* hafnium diselenide, 2D form: GGA-PBEsol calculated max. energy gap near EF 0.427 eV, calculated ε(lowest unoccupied) − ε(highest occupied) 0.427 eV
* ZrN, (10-10) film, about 8 Å thick: r2SCAN meta-GGA work function 3.6 eV